Computed values

r²SCAN predicts that hexagonal Ni2In (at 8 GPa) has an electronic density of states near the Fermi level (within about 0.2 eV) of 0.613 states/eV per atom.
GGA-PBE predicts that Fe2RhCo (Cmcm, no. 63) (+3% biaxial strain in the (001) plane) has an electronic density of states near the Fermi level (within about 0.2 eV) of 0.916 states/eV per atom, an electron spin polarization in an energy window around EF of -71.58 %, a maximum atom-resolved spin moment of 2.993 μ_B and an average in-plane normal stress (+ tensile, − compressive) of 8.406 GPa.
GGA-PBE predicts that IrPt2NiSi4 (Pm) (-1.5% biaxial strain in the (100) plane) has an electronic density of states near the Fermi level (within about 0.2 eV) of 0.240 states/eV per atom.
r²SCAN gives V3MoO6 (R3, no. 146) (remark: doubtful) an electronic density of states near the Fermi level (within about 0.2 eV) of 0.479 states/eV per atom, an electron spin polarization in an energy window around EF of 96.84 % and a maximum atom-resolved spin moment of 1.898 μ_B.
DFT-LDA gives hafnium diboride (HfB2) (P6/mmm, no. 191) (on the lattice of AlB2) an electronic density of states near the Fermi level (within about 0.2 eV) of 0.083 states/eV per atom.
PW91 gives Ni4SiGe3 (Pm, no. 6) an electronic density of states near the Fermi level (within about 0.2 eV) of 0.297 states/eV per atom.
PBE+D3(BJ) predicts that α-stannous oxide (-1.6% biaxial strain in the (001) plane) has an electronic density of states near the Fermi level (within about 0.2 eV) of 0.059 states/eV per atom, an energy relative to the unstrained structure of 5.237 meV atom⁻¹ and an average in-plane normal stress (+ tensile, − compressive) of -2.808 GPa.
rSCAN predicts that TaZr3Si3Ge (Pm, no. 6) (remark: doubtful: the cells may differ in a second way, such as a distortion that only some of them made, so their differences needn't come from the stated change) has an electronic density of states near the Fermi level (within about 0.2 eV) of 0.376 states/eV per atom.
GGA-PBEsol predicts that HfZrVN3 (P3m1) (remark: doubtful) has an electronic density of states near the Fermi level (within about 0.2 eV) of 0.498 states/eV per atom.
r²SCAN gives ZrMoS4 (P-6m2, no. 187) (+0.75% uniaxial strain along [11-20]) (remark: doubtful) an electronic density of states near the Fermi level (within about 0.2 eV) of 0.138 states/eV per atom.
TPSS gives BaMg2Pb2 (P4/nmm) (+1.5% biaxial strain in the (001) plane) an electronic density of states near the Fermi level (within about 0.2 eV) of 0.285 states/eV per atom.
GGA-PBE gives Hf6NiSb2 (P-62m, no. 189) (-0.5% biaxial strain in the (0001) plane) an electronic density of states near the Fermi level (within about 0.2 eV) of 0.586 states/eV per atom.
PW91 predicts that Zn3CTe (Pmmm) (at 8 GPa) has an electronic density of states near the Fermi level (within about 0.2 eV) of 0.199 states/eV per atom.
GGA-PBE predicts that VWCr2N2 (P4mm) (remark: doubtful) has an electronic density of states near the Fermi level (within about 0.2 eV) of 0.471 states/eV per atom.
revTPSS predicts that MoNi3 (Pmmn) has an electronic density of states near the Fermi level (within about 0.2 eV) of 0.774 states/eV per atom.
GGA-PBEsol predicts that SiSn (P-3m1, no. 164) has an electronic density of states near the Fermi level (within about 0.2 eV) of 0.275 states/eV per atom and a ⟨vF⟩ of 4.806 10⁵ m/s.
DFT-LDA gives Ag2CuSn (Pm) an electronic density of states near the Fermi level (within about 0.2 eV) of 0.291 states/eV per atom.
GGA-PBE predicts that TiVS4 (P-3m1, no. 164) has an electronic density of states near the Fermi level (within about 0.2 eV) of 0.361 states/eV per atom, an electron spin polarization in an energy window around EF of 8.21 % and a maximum atom-resolved spin moment of 0.916 μ_B.
Measurements on Fe (Im-3m) find a shear modulus of 80.26 GPa (298 K, 99.9% Fe) and a Young's modulus of 211.4 GPa (293 K, soft). GGA-PBE gives iron (Fe) (Fm-3m, no. 225) (remark: doubtful) an electronic density of states near the Fermi level (within about 0.2 eV) of 1.695 states/eV per atom, a ⟨vF⟩ of 3.601 10⁵ m/s, a G_Hill of 138.8 GPa, an aggregate Young's modulus Y (VRH) of 360.2 GPa, an elastic modulus C11 of 403.4 GPa and an elastic modulus C12 of 243.9 GPa.
DFT-LDA gives Sn4C3Ge (P3m1, no. 156) an electronic density of states near the Fermi level (within about 0.2 eV) of 0.223 states/eV per atom.
GGA-PBE gives TaRu3 (P6_3/mmc, no. 194) an electronic density of states near the Fermi level (within about 0.2 eV) of 1.284 states/eV per atom and a structural energy difference relative to the Pm-3m form of 8.12 meV atom⁻¹.
WC predicts that GeSi2C2Sn (P3m1, no. 156) has an electronic density of states near the Fermi level (within about 0.2 eV) of 0.142 states/eV per atom.
GGA-PBE gives GaInN2 (P4/mmm) (at 3 GPa) (remark: doubtful) an electronic density of states near the Fermi level (within about 0.2 eV) of 0.109 states/eV per atom.
r²SCAN gives TiMoN2 (P-3m1, no. 164) (on the lattice of HfMoN2) an electronic density of states near the Fermi level (within about 0.2 eV) of 0.308 states/eV per atom.